Q: What does DFT (PBEsol) give for La3CeCo2Ni2N2 in Fmmm?
A: The magnetization M is 0.07 μ_B/atom.

Task: estimate the DFT (PBEsol) result for the face-centered cubic Ni(110) surface (3.7 Å thick film).
Answer: magnetization M 0.75 μ_B/atom

Task: estimate the OFR2 result for Y2CoAl in P4/mmm, No. 123.
Answer: magnetization M 0.20 μ_B/atom

Q: What does DFT (PBEsol) give for ZrNbCo4 in F-43m, No. 216 (remark: doubtful)?
A: The magnetization M is 0.07 μ_B/atom.

Task: estimate the HISS result for the Fr2Ni3S4(110) surface in Fmmm, No. 69 (7.6 Å thick film).
Answer: magnetization M 0.15 μ_B/atom

Task: estimate the DFT-LDA result for a (100)-oriented slab of Fe3Ir (film thickness ca. 8 Å, {0001} surface in the underlying hexagonal setting) (remark: doubtful).
Answer: magnetization M 0.45 μ_B/atom

Task: estimate the r2SCAN meta-GGA result for HfFe2Al in Immm, No. 71 (remark: doubtful: the cells may be in different spin or electronic states, so their differences needn't come from the stated change).
Answer: magnetization M 0.24 μ_B/atom

Q: What does DFT-LDA give for CoPd2Ni in R3m?
A: The magnetization M is 0.78 μ_B/atom.

When SrRuO3 (GdFeO3-type orthorhombic perovskite, Pnma) is measured, the saturation moment per atom is 0.32 μB (approximate).
Q: What does DFT (PBEsol) give for SrRuO3 in P63/mmc, No. 194?
A: The magnetization M is 0.13 μ_B/atom.

Task: estimate the DFT (PBEsol) result for Co2Cu2Ag3Al in P4mm, No. 99.
Answer: magnetization M 0.21 μ_B/atom

Task: estimate the DFT (PBEsol) result for W2FeB2 in P4/mbm, No. 127.
Answer: magnetization M 0.34 μ_B/atom

Task: estimate the DFT (PBEsol) result for Ti2CuAl3 in P63/mmc, No. 194.
Answer: magnetization M 0.10 μ_B/atom

Task: estimate the PBEsol+SOC result for the TiMnIrGe(110) surface in F-43m, No. 216 (4.2 Å thick film) (remark: doubtful).
Answer: magnetization M 0.43 μ_B/atom

Q: What does DFT-LDA give for the Fe4Pt4Ni(110) surface in I4/mmm, No. 139 (11.4 Å thick film)?
A: The magnetization M is 1.53 μ_B/atom.

Q: What does r2SCAN meta-GGA give for CoNi3Cu2 in P3m1, No. 156?
A: The magnetization M is 0.64 μ_B/atom.

Task: estimate the HSEsol result for Sr2GdO4 in Pbam, No. 55.
Answer: magnetization M 0.86 μ_B/atom

Task: estimate the DFT (PBEsol) result for the Mn2Fe4Ni(11-20) surface in R-3m, No. 166 (6.0 Å thick film) (remark: doubtful).
Answer: magnetization M 0.07 μ_B/atom

Q: What does r²SCAN-L give for half-Heusler TbPtSb?
A: The magnetization M is 1.98 μ_B/atom.

Q: What does HISS give for Fe6CoGe in C2/m?
A: The magnetization M is 2.39 μ_B/atom.

Q: What does HSE12s give for the Co2Pd2Ni(11-20) surface in R3m, No. 160 (6.5 Å thick film) (remark: doubtful: the run may have ended in a false, metastable or unconverged electronic or spin state)?
A: The magnetization M is 1.13 μ_B/atom.

Q: What does PBEsol+SOC give for LaNdAl2O2Se4 in Cm?
A: The magnetization M is 0.30 μ_B/atom.

Q: What does r2SCAN meta-GGA give for FeSb2O6 in P42/mnm, No. 136?
A: The magnetization M is 0.46 μ_B/atom.

Task: estimate the r²SCAN+rVV10 result for the (10-11) surface of Nb7Fe6 in R-3m (4.2 Å film).
Answer: magnetization M 1.13 μ_B/atom

Task: estimate the DFT (PBEsol) result for a (001)-oriented slab of Cr3Co (around 8 Å thick, {110} surface in the parent cubic setting) (remark: doubtful).
Answer: magnetization M 0.47 μ_B/atom

Q: What does DFT (PBEsol) give for the Fe4IrAl5(110) surface in P4/mmm, No. 123 (6.1 Å thick film)?
A: The magnetization M is 0.64 μ_B/atom.

Task: estimate the r2SCAN meta-GGA result for Ta2RuCo3Ni2 in Cmmm, No. 65.
Answer: magnetization M 0.33 μ_B/atom

Task: estimate the DFT-LDA result for a (010)-oriented slab of Co2Pt2NiAl (with a thickness of about 7 Å, orientation given in the ordered crystal's own axes).
Answer: magnetization M 0.63 μ_B/atom

Q: What does DFT (PBEsol) give for Y2FeAl4Ga2 in I4/mmm?
A: The magnetization M is 0.13 μ_B/atom.

Task: estimate the DFT (PBEsol) result for Fe3GaAl in R-3m, No. 166.
Answer: magnetization M 1.06 μ_B/atom

Task: estimate the vdW-DF result for the K2MnI5(100) surface in I4mm, No. 107 (12.5 Å thick film).
Answer: magnetization M 0.50 μ_B/atom

Task: estimate the DFT (PBEsol) result for the NbCrTe5(001) surface in P21/m, No. 11 (20.1 Å thick film).
Answer: magnetization M 0.42 μ_B/atom

Q: What does DFT (PBEsol) give for the (11-20) surface of GdB2 in P6/mmm (8.2 Å film)?
A: The magnetization M is 2.36 μ_B/atom.